First-principles data

Within r2SCAN+rVV10 with HSE06 band edges, trigonal Si$_{3}$N$_{4}$(10$\bar{1}$0) contacted by trigonal Sb$_{2}$Te(0001) (remark: this method failed a lab check: a barrier's change between two metals on one substrate) is found to have an electron Schottky barrier of 3.67 eV and a hole Schottky barrier of 2.48 eV.
Ni2In on CdSe(10-10) was studied in r2SCAN with HSE06 band edges (remark: this method failed its lab check), where its electron Schottky barrier equals -0.03 eV and its hole Schottky barrier equals 1.45 eV.
enargite Cu$_{3}$AsS$_{4}$(010) contacted by bcc Nb(110) was studied in r2SCAN+rVV10 with HSE06 band edges (remark: this method failed a lab check: a barrier's change between two metals on one substrate), where its electron Schottky barrier equals 0.46 eV and its hole Schottky barrier equals 0.51 eV.
Within r2SCAN+rVV10 with HSE06 band edges, Fm-3m Cu(100) on Fd-3m CoAl2O4(100) (remark: this method failed a lab check: a barrier's change between two metals on one substrate) is found to have an electron Schottky barrier of 2.73 eV and a hole Schottky barrier of 2.36 eV.
Within r2SCAN with HSE06 band edges, NbGe2 on O-terminated diamond(001) (remark: this method failed its lab check) is found to have an electron Schottky barrier of 3.23 eV and a hole Schottky barrier of 2.07 eV.
Within r2SCAN with HSE06 band edges, a film of PtSi on Si(111), with Er segregation (remark: this method failed its lab check; 4f levels left out) is found to have an electron Schottky barrier of 0.51 eV and a hole Schottky barrier of 0.60 eV.
zircon-type ZrSiO$_{4}$(110) contacted by cubic LaMg(100) was studied in r2SCAN+rVV10 with HSE06 band edges (remark: this method failed a lab check: a barrier's change between two metals on one substrate), where its electron Schottky barrier equals 1.16 eV and its hole Schottky barrier equals 5.33 eV.
cubic ScN(100) contacted by cubic LaS(100) was studied in r2SCAN+rVV10 with HSE06 band edges (remark: this method failed a lab check: a barrier's change between two metals on one substrate), where its electron Schottky barrier equals -0.08 eV and its hole Schottky barrier equals 1.01 eV.
Within r2SCAN with HSE06 band edges, a film of RhPb on 6H-SiC(0001) (remark: this method failed its lab check) is found to have an electron Schottky barrier of 1.02 eV and a hole Schottky barrier of 1.89 eV.
monolayer GeSe on Pd(111) was studied in r2SCAN+rVV10 with HSE06 band edges (remark: this method failed a lab check: a barrier's change between two contacts, against spectra), where its electron Schottky barrier equals 0.877 eV and its hole Schottky barrier equals 0.993 eV.
Within r2SCAN+rVV10 with HSE06 band edges, Sn(100) on SrO(110) (rock salt structure) is found to have an electron Schottky barrier of 1.14 eV.
rhombohedral RbIO$_{3}$(11$\bar{2}$0) contacted by delafossite PtCoO$_{2}$(01$\bar{1}$2) was studied in r2SCAN+rVV10 with HSE06 band edges (remark: this method failed a lab check: a barrier's change between two metals on one substrate), where its electron Schottky barrier equals 0.65 eV and its hole Schottky barrier equals 2.94 eV.
Within r2SCAN with hybrid band edges, an a-Zr$_{0.8}$Hf$_{0.2}$O$_{2}$/GaN stack (remark: a learned potential made the glass; this method failed a lab check: barrier for electrons) is found to have a conduction band offset (CBO, Zr$_{0.8}$Hf$_{0.2}$O$_{2}$ minus GaN) of 1.224 eV.
monoclinic HfZrO$_{4}$(102) [ferroelectric hafnia (210)] contacted by hexagonal WN(0001) was studied in r2SCAN+rVV10 with HSE06 band edges (remark: this method failed a lab check: a barrier's change between two metals on one substrate), where its electron Schottky barrier equals 1.91 eV and its hole Schottky barrier equals 3.81 eV.
cubic Li$_{3}$Sb(111) contacted by C15 HfMo$_{2}$(111) was studied in r2SCAN+rVV10 with HSE06 band edges (remark: this method failed a lab check: a barrier's change between two metals on one substrate), where its electron Schottky barrier equals 0.47 eV and its hole Schottky barrier equals 0.56 eV.
a film of CoSi$_{2}$ on ZnO(000$\bar{1}$) was studied in r2SCAN with HSE06 band edges (remark: this method failed its lab check), where its electron Schottky barrier equals -0.10 eV and its hole Schottky barrier equals 2.60 eV.